Computed values

compound & symmetry & system & method & remark & result \\
\hline
Ta6AgAu3 & No. 38 & - & EAM (force field) & doubtful: it relaxed to a cell whose proportions differ from the given one's by over 8% & compression modulus 153 GPa \\
V4ZnGeC2 & No. 187 & boron at the carbon position (B_C), 1 of 8 replaced & r2SCAN+SOC & - & substitutional energy 0.77 eV \\
KLi6IrO6 & No. 166 & neutral lithium vacancy defect (Vac_Li), supercell of 28 atoms & GGA-PBEsol & - & electronic density of states near the Fermi level (within about 0.4 eV) 0.266 states/eV per atom; spin polarisation in the vicinity of the Fermi level -63.40 %; total magnetization of the cell 5 μB; maximum local spin moment 1.151 μB \\
TaVSi & No. 62 & - & r2SCAN meta-GGA & - & computed Eg 0.00 eV \\